Computed values

one Ni atom on a free-standing octahedral (1T) HfS2 monolayer missing one S atom from the upper face and a nearest S atom from the lower face by HSE06+rVV10 on r2SCAN+rVV10 geometries (remark: not checked against measurements) → through-plane migration barrier across the sheet from the landing site 1.52 eV
one Mo atom on free-standing monolayer 1T-HfSe2 with two Se vacancies, one in each face and as close as they can be by RPBE on r2SCAN+rVV10 geometries (remark: not checked against measurements; may not be converged; the empty opening is metastable) → through-plane migration barrier across the sheet from the landing site 1.16 eV